First-principles data

wurtzite cadmium telluride in P63mc, no. 186, -0.5% uniaxial deformation along [0001] by optB88-vdW -> lowest optical phonon frequency at Γ (imaginary shown as negative) 26.61 cm^-1